Calculations on an In-for-Al substitution (4-fold site) in intermetallic Sr2Pt4CuAl3 in P-4m2, #115 (1 in 12) with HSE06 hybrid DFT yield an energy of substitution of 0.45 eV. With PET-MAD-S 1.6 (machine-learned potential), we obtain for an Y-for-W substitution in delta-tungsten mononitride (1 in 18) an energy of substitution of -2.92 eV. Calculations on CsRbCaCl4 in I4mm with PET-MAD-S 1.6 (machine-learned potential) (remark: without LO-TO splitting) yield a highest optical phonon frequency at Γ of 297 cm-1. With HSE06 hybrid DFT, we obtain for the (10-10) facet of manganese hafnium antimonide MnHfSb2 in P-3m1, #164 (3.4 Å film) (remark: doubtful: it includes the strain energy of another functional's geometry) a γ_surf of 0.95 J/m2. With PET-OMat-S (machine-learned potential), we obtain for neutral N in an interstitial position in intermetallic YNi4In in F-43m, #216 (24-atom cell, from the pure elements) a defect formation enthalpy ΔH_f of 0.72 eV. Calculations on a neutral La vacancy (site 2 of 2) in La3GeSe2 in Immm (30-atom cell, from the pure elements) with HSE06 hybrid DFT (remark: doubtful: it includes the strain energy of another functional's geometry) yield a defect formation enthalpy ΔH_f of 3.83 eV. Calculations on BaTeI in C2/m, #12 with HSE12 yield a theoretical widest band gap in the vicinity of the Fermi level of 2.019 eV and a theoretical highest occupied to lowest unoccupied eigenvalue gap of 2.019 eV. Calculations on the (100) surface of AuCu2Zn in I-4m2 (9.4 Å film) with r2SCAN meta-GGA yield a γ_surf of 1.39 J/m2. With SevenNet-0 (machine-learned potential), we obtain for Cs4IrS2O2 in P-1 an atomic volume of 31.5 A^3/atom. With DFT (PBEsol), we obtain for Ni2Al5 in C2/c an atomic volume of 14.2 A^3/atom. Calculations on the (110) facet of palladium phosphide Pd4P in I41/a, #88 (7.2 Å film) with DFT-LDA yield a density of electronic states g(E) within roughly 0.2 eV on either side of the Fermi level of 0.517 states/eV per atom. Calculations on a neutral Sb vacancy (next to 4 In) in In7GaAs6Sb2 in Pm (32-atom cell, from the pure elements) with HSE06 hybrid DFT (remark: doubtful: it includes the strain energy of another functional's geometry) yield a defect formation enthalpy ΔH_f of 2.55 eV.